Compound & System & Method & Remark & Mean internuclear distance r of the bonds taking part in the stretch [angstrom] & Cartesian spring constant between the bonded atoms along the internuclear axis [eV/Å²] \\
\hline
(101) surface of α-cristobalite SiO$_{2}$ with 4.9 Q³ silanols/nm² & band of the Ru-C stretch of CH bonded to two C and Ru (mixed with the skeletal bend at CH bonded to two C and Ru; one mode per cell) at the reacting site after the step Ru(chd)(CO)3 → Ru(chd)(CO)2* + CO (chd = 1,3-cyclohexadiene), computational cell 1.6 nm² in area & r2SCAN+rVV10 & the product may have lower forms & 2.125 & 7.6 \\